Simulation summary

Calculations on YIrB4 in Cmmm, orthorhombic with DFT-r2SCAN yield an electrons per atom (filled shells, Y 4d) of 2.0, a band centre from the Fermi level (filled shells, Y 4d) of -4.66 eV, an electrons per atom (filled shells, Ir 5d) of 7.6, a band centre from the Fermi level (filled shells, Ir 5d) of -4.33 eV, an electrons per atom (filled shells, B 2p) of 2.5 and a band centre from the Fermi level (filled shells, B 2p) of -5.25 eV. Calculations on C6H6ClN5 in P21, monoclinic with r2SCAN+rVV10 yield a mean Bader charge (C) of 0.36 e, a mean Bader charge (H) of 0.28 e, a mean Bader charge (N) of -0.62 e and a mean Bader charge (Cl) of -0.75 e.